DFT results

Q: What does hybrid DFT (HSE06) give for interstitial Pt in alpha-quartz SiO2 (space group P3221) (net spin 1 μB at charge -1 and 0 μB at charge -2, in a metastable form at charge -2) (remark: one charge is never the lowest (negative U); such values missed their lab check)?
A: The emission width at 0 K (hole capture at charge -2) is 0.53 eV.